Simulation summary

Q: What does optB88-vdW//rev-vdW-DF2 give for the reaction N2H4* → 2 NH2* on Ru(0001) precovered with 1.3 PhEt per nm² (1.59 nm² cell, PhEt: ethylbenzene) (remark: the same calculation in rev-vdW-DF2 missed its lab check on clean surfaces' barriers; any barrier to entering the layer is left out)?
A: The ETS relative to the gas-phase reactant is -1.05 eV.

Q: What does rev-vdW-DF2 give for the reaction MoOCl4* → MoCl4* + O* on Mo(110) precovered with 5.3 NH per nm² (1.12 nm² cell) (remark: this method missed its lab check on clean surfaces' barriers; the layer rearranges into a higher form than its reference, and a lower one may exist)?
A: The ETS relative to the gas-phase reactant is -5.61 eV and the transition-state energy relative to that on the clean surface, both referenced to the gas phase is 0.31 eV.